Calculated properties

Al3Ti [I4/mmm], added Ti atom, having taken the site of one Al, which it pushed off, D022 structure by RPBE + dilute-defect thermodynamics (remark: not checked against measurements; a host atom left its site as it relaxed; may not be converged with the cell's size) -> low-T effective defect formation energy, E_f^eff, for the on-stoichiometry crystal 3.87 eV